Computed values

Within SevenNet-l3i5 (machine-learned potential), SrTaO3 (#140) is found to have a wavenumber of the lowest-lying optical phonon at the Brillouin zone centre (negative if imaginary) of -38.44 cm⁻¹.